Computed values

According to PBEsol, ordered In0.8Al0.2P0.8Sb0.2 in Cm (remark: doubtful: it relaxed to a cell whose proportions differ from the given one's by over 8%) has a lowest zone-centre optic mode frequency (negative when imaginary) of 27.02 cm^-1. At the PBEsol level, Co4ZnAl5 in P4/mmm shows a lowest zone-centre optic mode frequency (negative when imaginary) of 84.28 cm^-1. At the LDA level, Sn2ZnO3 in Pmmn shows a lowest zone-centre optic mode frequency (negative when imaginary) of 35.72 cm^-1. According to rVV10, InCrS3 in Cmc2_1 has a lowest zone-centre optic mode frequency (negative when imaginary) of 45.54 cm^-1. According to PET-OMat-S (machine-learned potential), Mg2Sc2Ag3 in R-3m has a lowest zone-centre optic mode frequency (negative when imaginary) of 61.40 cm^-1. According to PBEsol, Pd4Ag3Ga in I4/mmm has a lowest zone-centre optic mode frequency (negative when imaginary) of 98.48 cm^-1. At the PET-OMat-S (machine-learned potential) level, CoCu2 in P-6m2 shows a lowest zone-centre optic mode frequency (negative when imaginary) of 54.29 cm^-1. At the PBEsol level, TiCoGe2 in P4/nmm shows a lowest zone-centre optic mode frequency (negative when imaginary) of 92.06 cm^-1. At the PET-OMat-S (machine-learned potential) level, Fe4CoAl in P4/mmm shows a lowest zone-centre optic mode frequency (negative when imaginary) of 146.5 cm^-1. At the SevenNet-0 (machine-learned potential) level, CuClI in P-1 shows a lowest zone-centre optic mode frequency (negative when imaginary) of 20.04 cm^-1. At the PET-MAD-S 1.6 (machine-learned potential) level, Sb2Te3 in Fdd2 shows a lowest zone-centre optic mode frequency (negative when imaginary) of -38.03 cm^-1. According to PBEsol, FePt3Ni4 in Immm has a lowest zone-centre optic mode frequency (negative when imaginary) of 99.47 cm^-1. According to PBEsol, NiBiO4 in I4_1md has a lowest zone-centre optic mode frequency (negative when imaginary) of -75.37 cm^-1. According to rVV10, Sc3CF3 in R-3 has a lowest zone-centre optic mode frequency (negative when imaginary) of 128.0 cm^-1. At the MACE-MPA-0 (machine-learned potential) level, CaPdNiP2 in I-4m2 shows a lowest zone-centre optic mode frequency (negative when imaginary) of 84.40 cm^-1. At the PET-OMat-S (machine-learned potential) level, Y2SbTe in R-3m shows a lowest zone-centre optic mode frequency (negative when imaginary) of 109.9 cm^-1. According to PET-OMat-S (machine-learned potential), Pb2CdSe3 in P-3m1 has a lowest zone-centre optic mode frequency (negative when imaginary) of 36.22 cm^-1. According to PET-OMAD-S (machine-learned potential), Pb4SnS5 in C2/m has a lowest zone-centre optic mode frequency (negative when imaginary) of 40.62 cm^-1. At the PET-OMat-S (machine-learned potential) level, NiAu2Sn4 in C2/m shows a lowest zone-centre optic mode frequency (negative when imaginary) of 36.41 cm^-1. According to EAM (force field), Pt3Cu4 in C2/m has a lowest zone-centre optic mode frequency (negative when imaginary) of 57.73 cm^-1. According to PBEsol, Mo4Cr in I4/m has a lowest zone-centre optic mode frequency (negative when imaginary) of 170.0 cm^-1. According to MACE-MPA-0 (machine-learned potential), BaAu2Sn in R-3m has a lowest zone-centre optic mode frequency (negative when imaginary) of 45.03 cm^-1. According to PET-OMat-S (machine-learned potential), InAl2P2As in Cm has a lowest zone-centre optic mode frequency (negative when imaginary) of 79.05 cm^-1. According to PBEsol, VCr2Mn in I4/mmm has a lowest zone-centre optic mode frequency (negative when imaginary) of 169.0 cm^-1.